With ωB97X-D3(BJ), we obtain for gaseous MoO2(CH3CH(CH3)O)F an electric dipole moment of 4.17 D. With ωB97X-D3(BJ), we obtain for gaseous Al(SiHClCH3)(CH3)2 an electric dipole moment of 1.73 D. With ωB97X-D3(BJ), we obtain for gaseous Nb(CH3CH(CH3)O)Br4 an electric dipole moment of 5.02 D. Calculations on gaseous Ti(C11H21Si2)2(NH2) (C11H21Si2 has SMILES C[Si](C)(C)c1cc[c-]([Si](C)(C)C)c1) (from the crystal with space group P21/c, Z = 4 per primitive cell) with rev-vdW-DF2 yield an electric dipole moment of 0.19 D, an average Ti–N bond length of 1.953 Å and an average Ti–C bond length of 2.374 Å. With rev-vdW-DF2, we obtain for gaseous GaC13H29N2O2, the monomer of Ga2(C12H26N2O2)2(Me)2 (C12H26N2O2 has SMILES CN(C)CCN(CC(C)(C)[O-])CC(C)(C)[O-]) (from the crystal structure (P21/c, Z = 2, primitive cell), Al-analogue packing assumed (hypothetical)) an electric dipole moment of 5.11 D. Calculations on gaseous IrH(hfac)(CH3)(CO)2 (hfac: hexafluoroacetylacetonate) with ωB97X-D3(BJ) yield an electric dipole moment of 1.59 D. Calculations on gaseous SbMe2(NiPr2) (name: (diisopropylamido)dimethylantimony) with ωB97M-V without VV10//ωB97X-D3(BJ) yield an electric dipole moment of 0.54 D. Calculations on gaseous AsCl2(NiPr2) (name: dichloro(diisopropylamino)arsine) with ωB97M-V without VV10//ωB97X-D3(BJ) yield an electric dipole moment of 3.70 D.